Si32C16O48H32 model of organosilicate glass (SiCOH) in which one bridge in four is CH2, reaction Si-C + HBr → Si-Br + H-C of one molecule with one Si-C bond, at one 1.87 Å bond picked for a low product, with the attacked Si bonded to 2 O and 2 C, and the leaving C to 2 H and 2 Si at angles of 103°, 114° and 116° to the bond; rev-vdW-DF2 on r2SCAN+rVV10 geometries (remark: the same calculation in r2SCAN+rVV10 missed its lab check on reaction energies; the glass is a bond-switching model); reaction energy ΔE referenced to the isolated molecule and the bare glass, negative if favorable: -1.04 eV
θ-Al2O3, H_i–N_O center, charge +1, spin 1/2, on the O site with 3 Al at a mean 1.79 Å, about C1 symmetry, nucleus: Al with 3 O at 1.75 to 1.79 Å and 1 N at 1.83 Å, 1.83 Å from the atom with the most spin; r2SCAN on HSE06 geometries (remark: this charge is never the stable one; the isotropic part lacks core polarization); a_iso(²⁷Al): -35.4 MHz; ²⁷Al anisotropic hyperfine constant b (A∥ = a + 2b): -0.64 MHz
β-Ga2O3 [C2/m, #12], C_O–Be_Ga center, charge +1, on the O site with 3 Ga at 1.84 to 1.94 Å and the Ga site with 4 O at 1.84 to 1.87 Å; DFT-r2SCAN; Bader partial charge q on one oxygen atom lying 3.0 Å from the defect center: -1.30 e; Bader partial charge q on one oxygen atom lying 3.4 Å from the defect center: -1.30 e; Bader partial charge q on one gallium atom lying 3.5 Å from the defect center: 1.99 e; Bader partial charge q on one oxygen atom lying 3.6 Å from the defect center: -1.30 e; 2-atom average of the O net atomic charge (Bader) at 3.7 Å from the defect center: -1.29 e; Bader partial charge q on one gallium atom lying 3.8 Å from the defect center: 1.92 e
β-Si3N4(0001) termination carrying 6.0 NH2 + 6.0 NH per nm², O atom (in a molecule with no bond to the surface; bonded to H and O; donating an H bond to N; one of 2 alike) of intact adsorbed H2O2, coverage 0.67 per nm²; PBEsol ΔSCF on r2SCAN+rVV10 geometries (remark: not checked against measurements; less sure, as electrons probably drifted into a level that the hole pulls down); O 1s BE shift (ref. O bound to H and O in H2O2 gas): -4.27 eV
[Ti(C2H4NO2)(OH)(H2O)3]2+ (solvent: water), distorted octahedral, singlet, ligand bound by 1 O on N and 1 carbonyl O, protonated at amide N; ligand, in any protonation state: acetohydroxamate; B3LYP-D4/C-PCM with no outer waters; maximum harmonic vibrational wavenumber: 3794 cm⁻¹
bimolecular oxidative-addition reaction between Ru(C6H6)(g) and SiHCl3(g) producing RuH(SiCl3)(C6H6)(g); ωB97M-V//ωB97X-D3(BJ) (ωB97X-V for some structures) (remark: this method missed its lab check on transition metals' reaction enthalpies; an atom bridges the metal and another atom in the product); enthalpy of reaction at 298 K: -243.8 kJ/mol; Gibbs free energy of reaction at 100 °C and 1 bar: -179.6 kJ/mol; Gibbs free energy of reaction at 200 °C and 1 bar: -161.5 kJ/mol; Gibbs free energy of reaction at 300 °C and 1 bar: -143.5 kJ/mol; Gibbs free energy of reaction at 400 °C and 1 bar: -125.5 kJ/mol
Ge(111), with one H on each top Ge atom, etch step (*Ge)GeH2F + HF(g) + H2O(g) → *GeH + GeH2F2(g) + H2O(g) (HF breaking the last Ge-Ge back bond, with H2O as the proton's relay), 1.25 nm² cell; r2SCAN+rVV10 (remark: the saddle covers only part of the step); dipole change Δμ per cell along the outward surface normal (TS minus starting surface): 0.13 e Å; Hirshfeld atomic charge q(F) of the reacting atom at the TS: -0.17 e; Hirshfeld atomic charge q(O) of the reacting atom at the TS: -0.08 e
Cu Σ5 (001) twist GB (fcc) with Ga, one solute atom per 0.64 nm²; DFT-PBEsol (remark: only its sign in r2SCAN was checked against measurements); Rice-Wang strengthening energy per solute atom (positive = strengthening, negative = embrittling), solute in its most stable site on either fracture surface: -0.27 eV
the gas-phase protolysis W(OH)2Br3 + H2O → W(OH)3Br2 + HBr; ωB97X-D3(BJ); ΔS_r(T = 298 K, P = 1 bar): -3.9 J/(mol K); zero-point energy correction to the reaction enthalpy: -6.1 kJ/mol
initially bare monoclinic WO3(001), after replacing 1.8 O per nm² by 2 Br each, 1.08 nm² cell; r2SCAN+rVV10; mean QTAIM (Bader) atomic charge of added Br bonded to 1 W: -0.40 e; average Br–W bond length of added Br bonded to 1 W: 2.477 angstrom
(001)-oriented anatase TiO2 after surface hydroxylation (4.7 × 10¹⁴ terminal OH groups/cm²), surface Ti atom (bonded to 5 O, and to Cl of the adsorbate; 1.5 Å below the adsorbate-free surface's top heavy atom) beside the adsorbed product of the step O-H* + TiCl4 → O-TiCl3* + HCl, coverage 0.78 per nm²; HSE06 ΔSCF on r2SCAN+rVV10 geometries (remark: its lab check passed, but had no case like this; the real surface's full reconstruction is left out; the product may have lower forms; less sure, as electrons probably drifted into a level that the hole pulls down; less sure for a transition metal in a compound); Ti 2p3/2 binding energy shift relative to the substrate peak: 0.00 eV
MgO [Fm-3m], Sc on Mg's site next to Sc on Mg's site, in its lowest form at each charge; DFT-r2SCAN (remark: the pair may not be bound; not checked against measurements); (+2/+1) defect level above the top of the valence band: 4.24 eV; pressure coefficient of the energy separation from the VBM up to the (+2/+1) level: -6 meV/GPa; shift per unit pressure of the (+2/+1) trap depth measured from the conduction band edge, E_C − E_T: 68 meV/GPa
OH-terminated α-cristobalite SiO2(101) with 4.9 single Si-OH groups per nm², band of the Si-O stretch of OH bonded to Si (mixed with the motion of the slab's own bonds; 3 modes per cell) at the reacting site after the step O-H* + HfBr4 → O-HfBr3* + HBr, 1.6 nm² cell; r2SCAN+rVV10 (remark: such values missed their lab check in r2SCAN+rVV10; the product may have lower forms); intensity-weighted average harmonic wavenumber: 971 cm⁻¹; harmonic vibrational frequency upon H-to-D isotopic substitution: 948 cm⁻¹
TiC [Fm-3m, #225], Bi impurity, rich limits set by the pure elements or spontaneous vacancies, ignoring other compounds; optB86b-vdW on r2SCAN geometries (remark: the same calculation in r2SCAN missed its lab check); activation energy for C-vacancy-mediated diffusion at equilibrium under Ti-rich conditions, referenced to the most stable site: 2.99 eV; activation energy for C-vacancy-mediated diffusion at equilibrium under C-rich conditions, referenced to the most stable site: 4.20 eV
oxygen-substituted layered hexagonal Al0.75Sc0.25N, held flat, with O on 6.25% of anion sites and charge-compensating vacancies on 2.08% of cation sites, clamped to the wurtzite phase's (0001) plane at -2% biaxial strain, one quasi-random Al35Sc12N45O3 cell; DFT (LDA) (remark: not checked against measurements); a-axis length: 3.139 angstrom; cell parameter c: 4.494 angstrom
Ru(0001), with a quarter layer of O in hcp hollows (2×2), band of the antisymmetric deformation of CH3 bonded to Pt (mixed with the bend of CH bonded to two C and Pt; 6 modes per cell) at the reacting site after the step Pt(MeCp)Me3 → C9H15Pt* + H* (Pt(MeCp)Me3 dissociates at a C-H bond of the ring's methyl), 1.0 nm² cell; r2SCAN+rVV10 (remark: not checked against measurements; the product may have lower forms); surface-normal component of the infrared intensity per cell: 6.0 km/mol
Y,W-codoped polar orthorhombic ZrO2 (Pca2₁) with 6.25% Y and 3.12% W on the cation sites, stress-free, one quasi-random Zr29Y2WO64 cell, uniform polarization reversal through the tetragonal structure; DFT-r2SCAN (remark: not checked against measurements); polarization reversal barrier: 29.3 meV per formula unit; reaction energy of polarization switching, E_final − E_initial, without dopant rearrangement: -5.7 meV per formula unit; P_s = ΔP/2 along the c axis: 50.0 μC cm⁻²
amorphous In-Ga-Zn oxide (In:Ga:Zn = 2:1:3), O atom (bonded to 1 In, 1 Ga and 1 Zn at 1.81 to 2.09 Å), defect-free, quenched sample 5; HSE06 on r2SCAN geometries (remark: such values missed their lab check; a learned potential made the glass); ¹⁷O quadrupole coupling C_Q (eQV_zz/h): 4.47 MHz
reaction Rh(CH2CHCHCH2)(Cp)* → Rh(CH2CHCCH2)(Cp)* + H* on Rh(111) precovered with 12.7 H per nm², 1.57 nm² cell; harmonic transition-state theory on rev-vdW-DF2 (remark: this method missed its lab check on clean surfaces' barriers; an adsorbate's ring lies on the surface, and has nearly left its metal; an adsorbed state may be short-lived; the barrier may be too high, as the path starts above the reactants' lowest state; may be too fast, as any rise to the separated fragments isn't counted); log₁₀ of the forward rate constant k_f (s⁻¹) at 200 °C: -2.6; log₁₀ of the forward rate constant k_f (s⁻¹) at 300 °C: 0.2; log₁₀ of the forward rate constant k_f (s⁻¹) at 400 °C: 2.1
cubic Sc2O3 [Ia-3, #206], point defect Sr_Sc, on the 8a site with 6 O neighbours at a mean 2.12 Å; DD-RSH-CAM (remark: a lower state may be missing; this method missed its lab check); lowest thermodynamically stable charge state: -1 e
HfZrO4 [Pc], La on Hf's site next to interstitial H, polar orthorhombic phase, Hf and Zr in alternate (001) planes, charge -1, spin 1/2, about C1 symmetry, nucleus: O with 2 Zr at 2.11 to 2.30 Å and 2 Hf at 2.13 to 2.20 Å, 2.3 Å from the atom with the most spin; DFT-HSE06 (remark: this charge is never the stable one); p-projected spin magnetization within the atom's PAW sphere: 0.009 electrons
Cl-covered GaAs(110) at a coverage of 3.0 Cl atoms/nm², starting from the clean surface, removal of one surface atom as GaCl(g), 1.35 nm² cell; rev-vdW-DF2//r2SCAN+rVV10 (remark: not checked against measurements; a rebuilt layer, which a real surface needn't reach; an upper bound); lowest-energy removal cost among the sites examined, any ligands taken off the surface: 2.01 eV
MgF2(110) slab, ligand transfer F* + SiCl4 → Cl* + SiFCl3, which hands Cl to a top Mg atom (originally bonded to 5 F), 1.58 nm² cell; r2SCAN+rVV10 (remark: not checked against measurements; the ligand ends on another atom); overall reaction energy, separated reactants to separated products: -0.19 eV; reaction energy of the product desorption step: 0.22 eV
single Zr atom inserted into an amorphous SiCN:H network with 39 at.% H, charge 0, mean over cells' lowest sites; DFT-r2SCAN (remark: the glass is a bond-switching model); q_Bader(Zr): 2.19 e; total magnetization: 0.0 μ_B
aqueous scission of the Si-C bond in Si(OH)F2-CH2SiH3, modelling SiC or SiCO, by a pair of HF molecules, 3 further explicit waters, etchant at 1 mol/L, its parts already together, associative path; LC-ωPBE-D3(BJ)/SMD//B3LYP-D4 (remark: this method missed its lab check; the change with temperature is unreliable; B3LYP-D4 and ωB97M-V disagree, so the saddle may be misplaced); log10 of the Eyring rate constant per bond (s⁻¹) at 80 °C and 1 M preassociated etchant: -9.7
metal-ferroelectric-metal stack of (111)-oriented Pca2_1 Hf0.5Zr0.5O2 and Pt(111) electrodes at zero bias, 6 cation planes thick, ordered alloy, fcc Pt strained to fit the film, abrupt single-domain model, polarization counted from cubic fluorite, with Si in place of all the outermost cations at its top interface, polarized away from the top interface; TASK on r2SCAN+rVV10 geometries (remark: not checked against measurements; an electrode reconstructed; rough, as the potential in the film isn't linear; the film became distorted at an interface); out-of-plane electric field in the film (negative when opposite to the polarization): -7.9 MV/cm
ring-opening step cyclo[CCHCHCHCHCH]* → CHCHCHCHCHC* on Al/Ru-terminated RuAl(110); optB88-vdW//rev-vdW-DF2 (remark: the same calculation in rev-vdW-DF2 missed its lab check); intrinsic activation energy of the surface step, from the adsorbed reactant: 0.60 eV
AlN, point defect Co_Al, charge +1, spin 5/2, about C3v symmetry, nucleus: Al with 4 N at 1.88 to 1.92 Å, 3.13 Å from the atom with the most spin, mean of 6 alike; r2SCAN on HSE06 geometries (remark: the isotropic part lacks core polarization); a_iso(²⁷Al): 1.29 MHz; ²⁷Al anisotropic hyperfine constant b (A∥ = a + 2b): 0.84 MHz
4H-SiC [P63mc, #186], V_C–Ge_Si center, on the hexagonal site of Si and the quasi-cubic site of C, net spin 1 μB at charge +1 and 0 μB at charge 0; DD-r2SCAN (remark: a lower electronic state was found; from an extrapolated curve; such barriers missed their lab check, and real ones can be far lower); electron capture barrier E_b (classical, CCD, initial charge state q = +1): 0.42 eV
amorphous InGaZnO4, reaction Ga-O + NH3 → Ga-NH2 + H-O of one molecule with one Ga-O bond, at one 1.85 Å bond picked for a low product, with the attacked Ga bonded to 5 O, and the leaving O to 1 Ga and 2 In at angles of 97° and 150° to the bond; r2SCAN on r2SCAN+rVV10 geometries (remark: barely checked against measurements; a learned potential made the glass; other bonds change too; probably about 0.2 eV too low, to judge by coupled cluster on molecules; the search is unsure in glasses with a metal; the attacked bond doesn't fully break; includes a lasting rearrangement of the glass); ΔE‡ (relative to the separated gas molecule and glass): 1.59 eV
5-atom Bi cluster on bare CoSi2(111), ending in a Si-Co-Si trilayer, lowest heaped or upright form; r2SCAN+rVV10; closest Bi···Bi contact within the cluster: 3.05 angstrom; shortest distance to a surface Co atom: 2.67 angstrom; net Bader charge of the cluster: 0.66 e; Hirshfeld-partitioned net spin moment on the supported cluster: 0.0 μ_B; cluster/support interaction energy with the isolated cluster kept at its adsorbed geometry (positive for attraction): 9.58 eV
ZrC [Fm-3m], Re on Zr's site; PBEsol on r2SCAN geometries (remark: not checked against measurements); dissolution energy of Re with elemental bulk Re and Zr as reference states: 2.94 eV